| formula | space group | case | experimental value | theory | result |
|---|---|---|---|---|---|
| NaMnCl3 | R3c | - | NaMnCl3 (ilmenite type, R-3): density = 2.62 g/cm³ (293 K, immersion in toluene) | r²SCAN+U | calculated density 2.66 g/cm^3; E_hull (compound itself excluded from the hull) 19 meV atom⁻¹ |
| Cs2Sn2Te3 | I213 | - | - | DFT-r2SCAN | calculated density 3.70 g/cm^3; E_hull (compound itself excluded from the hull) 99 meV atom⁻¹ |
| CaGa2Se4 | Cc | - | CaGa2Se4 (BaIn2Se4 type, Fddd): density = 4.68 g/cm³ (directly measured density) | r²SCAN+D3 | calculated density 4.67 g/cm^3 |
| Ag2SnTe3 | P-3m1 | - | - | r²SCAN+rVV10 | calculated density 7.56 g/cm^3; E_hull (compound itself excluded from the hull) 40 meV atom⁻¹; cohesive energy of the solid 3.01 eV atom⁻¹; N(EF) 0.61 per eV per atom |
| HgZn2Cl6 | C222 | - | - | r²SCAN+rVV10 | calculated density 3.95 g/cm^3; cohesive energy of the solid 2.53 eV atom⁻¹ |
| senarmontite (Sb2O3) | - | - | density = 5.58 g/cm³ (senarmontite) | r²SCAN+D4 | calculated density 5.59 g/cm^3; E_hull (compound itself excluded from the hull) -37 meV atom⁻¹ |
| Pb2MnTiO6 | I4mm | - | - | DFT-r2SCAN | calculated density 8.64 g/cm^3; cohesive energy of the solid 5.16 eV atom⁻¹ |
| Na3VO2(HIO6)·5H2O | P-1 | - | - | r²SCAN+rVV10 | calculated density 2.79 g/cm^3; E_hull (compound itself excluded from the hull) -7 meV atom⁻¹; cohesive energy of the solid 3.84 eV atom⁻¹ |
| Be2GaAsTe2 | P3m1 | - | - | DFT-r2SCAN | calculated density 5.09 g/cm^3; cohesive energy of the solid 3.42 eV atom⁻¹ |
| Bi2I3Cl3 | C2/c | - | - | DFT (LDA) | calculated density 5.29 g/cm^3 |
| LaYGe3 | Cmcm | - | - | DFT-r2SCAN | calculated density 6.30 g/cm^3; E_hull (compound itself excluded from the hull) 41 meV atom⁻¹; cohesive energy of the solid 4.76 eV atom⁻¹; N(EF) 0.54 per eV per atom |
| Al2VO4(PO4) | I-4 | - | - | r²SCAN+U | calculated density 2.11 g/cm^3; E_hull (compound itself excluded from the hull) 26 meV atom⁻¹ |
| KAl2PS6 | I4cm | - | - | DFT-r2SCAN | calculated density 1.91 g/cm^3; E_hull (compound itself excluded from the hull) -18 meV atom⁻¹; cohesive energy of the solid 3.95 eV atom⁻¹ |
| orthorhombic Li3Co2SbO6 | - | - | - | r²SCAN+U | calculated density 5.12 g/cm^3; E_hull (compound itself excluded from the hull) -24 meV atom⁻¹ |
| Hg3SO4 | P1 | no spin | - | DFT-r2SCAN | calculated density 7.55 g/cm^3; cohesive energy of the solid 2.85 eV atom⁻¹ |
| ZrCo3B2 | R-3m | - | - | DFT-r2SCAN | calculated density 7.98 g/cm^3; E_hull (compound itself excluded from the hull) 47 meV atom⁻¹; cohesive energy of the solid 5.86 eV atom⁻¹; N(EF) 0.37 per eV per atom |
| rock-salt CsH | Fm-3m | - | density = 3410 kg/m³ (298 K), cohesive energy = 82.7 kcal/mol (298 K) | DFT-r2SCAN | calculated density 3.42 g/cm^3; E_hull (compound itself excluded from the hull) -69 meV atom⁻¹; cohesive energy of the solid 1.77 eV atom⁻¹ |
| wurtzite InSb | P6_3mc | - | InSb (cubic, F-43m): density = 5.78 g/cm³; InSb (zincblende, F-43m): cohesive energy = 2.8 eV per atom | r²SCAN+rVV10 | calculated density 5.67 g/cm^3; E_hull (compound itself excluded from the hull) 9 meV atom⁻¹; cohesive energy of the solid 2.91 eV atom⁻¹ |
| EuGa2Te4 | Cccm | - | - | DFT-r2SCAN | calculated density 5.79 g/cm^3; E_hull (compound itself excluded from the hull) -12 meV atom⁻¹; cohesive energy of the solid 3.28 eV atom⁻¹ |
| CuFeF6 | P2_1/c | - | - | r²SCAN+U | calculated density 4.23 g/cm^3 |
| Ti3ReFe4 | Im-3m | - | - | DFT (LDA) | calculated density 9.48 g/cm^3; N(EF) 1.00 per eV per atom |
| YFeC | P4/mmm | - | - | DFT-r2SCAN | calculated density 5.48 g/cm^3; cohesive energy of the solid 5.72 eV atom⁻¹; N(EF) 0.387 per eV per atom |
| Rb2PtS5 | P2_1/m | - | - | r²SCAN+rVV10 | calculated density 4.17 g/cm^3; E_hull (compound itself excluded from the hull) 68 meV atom⁻¹; cohesive energy of the solid 3.61 eV atom⁻¹ |
| KGeON | Pca2_1 | - | - | DFT-r2SCAN | calculated density 3.88 g/cm^3; E_hull (compound itself excluded from the hull) -66 meV atom⁻¹; cohesive energy of the solid 4.26 eV atom⁻¹ |
| MnSc2O2I4 | P-4m2 | - | - | r²SCAN+rVV10 | calculated density 4.97 g/cm^3; E_hull (compound itself excluded from the hull) 82 meV atom⁻¹; cohesive energy of the solid 4.68 eV atom⁻¹ |
| Rb2MoO3(SeO3) | Pnma | - | - | r²SCAN+U | calculated density 4.20 g/cm^3; E_hull (compound itself excluded from the hull) -16 meV atom⁻¹ |
| LaMnO4 | I4_1/amd | - | - | DFT-PBE | calculated density 4.69 g/cm^3; cohesive energy of the solid 5.88 eV atom⁻¹ |
| YHg2 | P6/mmm | - | - | DFT-PBE | calculated density 11.11 g/cm^3; cohesive energy of the solid 1.94 eV atom⁻¹; N(EF) 0.64 per eV per atom |
| LuPdGa2 | Cmcm | - | - | DFT-r2SCAN | calculated density 9.91 g/cm^3; E_hull (compound itself excluded from the hull) -35 meV atom⁻¹; cohesive energy of the solid 4.34 eV atom⁻¹; N(EF) 0.34 per eV per atom |
| La2TcO5 | P2_1/m | - | - | DFT-r2SCAN | calculated density 5.70 g/cm^3; cohesive energy of the solid 6.36 eV atom⁻¹ |
| Gd3CuSiS7 | P6_3 | - | - | DFT-r2SCAN | calculated density 5.31 g/cm^3; E_hull (compound itself excluded from the hull) -48 meV atom⁻¹; cohesive energy of the solid 5.20 eV atom⁻¹ |
| Li2ZrSe3 | P63/mcm | - | - | DFT-PBE | calculated density 4.49 g/cm^3; cohesive energy of the solid 4.17 eV atom⁻¹; N(EF) 0.05 per eV per atom |